First-principles data

the gas-phase dissociation Zr(tBu)(OMe)3 → Zr(tBu)(OMe)2 + OCH3 / PBE0-D3(BJ)//ωB97X-D3(BJ) (remark: not checked against measurements) / D_0: 4.85 eV
gas-phase dissociation SbCl3(PMe3) → SbCl2(PMe3) + Cl / B2GP-PLYP-D3(BJ)//ωB97X-D3(BJ) (remark: not checked against measurements) / D_0: 3.32 eV
gas-phase dissociation SbH(NEtMe)2 → Sb(NEtMe)2 + H / ωB97M-V//ωB97X-D3(BJ) (remark: not checked against measurements) / D_0: 2.71 eV
gas-phase dissociation LaCl2(OtBu) → LaCl(OtBu) + Cl / B2GP-PLYP-D3(BJ)//ωB97X-D3(BJ) (remark: not checked against measurements) / D_0: 5.24 eV
gas-phase dissociation Htriaz → triaz + H, parent molecule: 1,3-diisopropyltriazene, triaz: the neutral radical of the 1,3-diisopropyltriazenido ligand / CCSD(T)//ωB97X-D3(BJ) (remark: not checked against measurements) / D_0: 3.90 eV
reaction Cr(CO)₄(OH₂)(g) → Cr(CO)₄(g) + H₂O(g) / B2GP-PLYP-D3(BJ)//ωB97X-D3(BJ) (remark: not checked against measurements) / D_0: 1.22 eV
gas-phase dissociation P(SiMe3)Cl2 → P(SiMe3)Cl + Cl / B2GP-PLYP-D3(BJ)//ωB97X-D3(BJ) (remark: not checked against measurements) / D_0: 3.31 eV
gas-phase Ni(OH)(hfac) → Ni(OH) + hfac, hfac: hexafluoroacetylacetonato / ωB97M-V//ωB97X-D3(BJ) (remark: not checked against measurements) / D_0: 4.33 eV
gas-phase dissociation AsMe2(NiPr2) → AsMe(NiPr2) + CH3 / r2SCAN-D4//ωB97X-D3(BJ) (remark: not checked against measurements) / D_0: 2.35 eV
gas-phase dissociation Sn(Me-amd)2 → Sn(Me-amd) + Me-amd, Me-amd: N,N'-dimethylacetamidinato / r2SCAN-D4//ωB97X-D3(BJ) (remark: not checked against measurements) / D_0: 2.92 eV
the gas-phase dissociation AsMe2(SiMe3) → AsMe(SiMe3) + CH3 / PBE0-D3(BJ)//ωB97X-D3(BJ) (remark: not checked against measurements) / D_0: 2.63 eV
gas-phase dissociation SeMe(NEt2) → Se(NEt2) + CH3 / B2GP-PLYP-D3(BJ)//ωB97X-D3(BJ) (remark: not checked against measurements) / D_0: 2.09 eV
gas-phase dissociation Co(CO)(NO)(NCMe) → Co(CO)(NCMe) + NO, NCMe: acetonitrile / CCSD(T)//ωB97X-D3(BJ) (remark: not checked against measurements; some of this molecule's thresholds have a large triples correction; spin-contaminated) / D_0: 1.63 eV
reaction Cr(CO)₅(OH₂)(g) → Cr(CO)₅(g) + H₂O(g) / ωB97M-V//ωB97X-D3(BJ) (remark: not checked against measurements) / D_0: 0.72 eV
gas-phase dissociation SnMe3(iPr) → SnMe3 + iPr / CCSD(T)//ωB97X-D3(BJ) (remark: not checked against measurements) / D_0: 2.74 eV
the gas-phase dissociation SbH2(NiPr2) → SbH(NiPr2) + H / CCSD(T)//ωB97X-D3(BJ) (remark: not checked against measurements) / D_0: 2.59 eV
gas-phase dissociation Mg(EtCp)(NH2) → Mg(NH2) + EtCp / r2SCAN-D4//ωB97X-D3(BJ) (remark: not checked against measurements) / D_0: 3.30 eV
gas-phase dissociation CrCp(CO)2(NO) → Cr(CO)2(NO) + Cp / B2GP-PLYP-D3(BJ)//ωB97X-D3(BJ) (remark: not checked against measurements; the double hybrid and the other functionals disagree) / D_0: 6.69 eV
gas-phase dissociation RhCp(NCMe) → Rh(NCMe) + Cp, NCMe: acetonitrile / PBE0-D3(BJ)//ωB97X-D3(BJ) (remark: not checked against measurements) / D_0: 3.46 eV
gas-phase dissociation TeMe(OSiMe3) → Te(OSiMe3) + CH3 / B2GP-PLYP-D3(BJ)//ωB97X-D3(BJ) (remark: not checked against measurements) / D_0: 2.17 eV
gas-phase dissociation Co(CO)(NO)(PMe3) → Co(NO)(PMe3) + CO / PBE0-D3(BJ)//ωB97X-D3(BJ) (remark: not checked against measurements) / D_0: 1.67 eV
gas-phase dissociation PCl2(hmds) → PCl(hmds) + Cl, hmds: bis(trimethylsilyl)amido / B2GP-PLYP-D3(BJ)//ωB97X-D3(BJ) (remark: not checked against measurements) / D_0: 3.31 eV
the gas-phase dissociation ZrCl3(dmae) → ZrCl2(dmae) + Cl, dmae: 2-dimethylaminoethoxo / B2GP-PLYP-D3(BJ)//ωB97X-D3(BJ) (remark: not checked against measurements) / D_0: 5.02 eV
gas-phase dissociation BMe2(dmae) → BMe(dmae) + CH3, dmae: 2-dimethylaminoethoxo / B2GP-PLYP-D3(BJ)//ωB97X-D3(BJ) (remark: not checked against measurements) / D_0: 4.02 eV
the gas-phase dissociation YH(NMe2)2 → YH(NMe2) + NMe2 / ωB97M-V//ωB97X-D3(BJ) (remark: not checked against measurements) / D_0: 3.73 eV
gas-phase dissociation Cr(CO)4(SMe2) → Cr(CO)3(SMe2) + CO / B2GP-PLYP-D3(BJ)//ωB97X-D3(BJ) (remark: not checked against measurements) / D_0: 1.92 eV
gas-phase Cl-atom elimination from LaCl₃(thf), leaving LaCl₂(thf), thf: tetrahydrofuran / B2GP-PLYP-D3(BJ)//ωB97X-D3(BJ) (remark: not checked against measurements) / D_0: 5.65 eV
the gas-phase dissociation Cr(C6H6)(CO)2 → Cr(CO)2 + C6H6 / r2SCAN-D4//ωB97X-D3(BJ) (remark: not checked against measurements; a ground state's spin is unsure) / D_0: 2.29 eV
gas-phase dissociation LaCp2(SiH3) → LaCp(SiH3) + Cp / r2SCAN-D4//ωB97X-D3(BJ) (remark: not checked against measurements) / D_0: 4.17 eV
gas-phase dissociation Pt(CO)2(PMe3) → Pt(CO)2 + PMe3 / ωB97M-V//ωB97X-D3(BJ) (remark: not checked against measurements) / D_0: 1.40 eV
the gas-phase dissociation Sc(NH2)(NEtMe)2 → Sc(NH2)(NEtMe) + NEtMe / B2GP-PLYP-D3(BJ)//ωB97X-D3(BJ) (remark: not checked against measurements) / D_0: 3.79 eV
gas-phase dissociation Zr(OMe)4(PH3) → Zr(OMe)3(PH3) + OCH3 / ωB97M-V//ωB97X-D3(BJ) (remark: not checked against measurements) / D_0: 4.76 eV